Calculated properties

- low-density non-crystalline InGaZnO₄ (mass density 5.24 g/cm³), Ga atom (bonded to 5 O; 2.70 Å from the defect) at interstitial H (charge -1; as H on metal; nearest metals Zn at 1.6 Å, Zn at 1.7 Å, Ga at 2.7 Å, Zn at 3.1 Å and In at 3.1 Å): LAK on r2SCAN geometries (remark: such values missed their lab check; a learned potential made the glass; usually not the lowest form at this charge) nuclear quadrupole coupling constant C_Q of ⁷¹Ga 7.0 MHz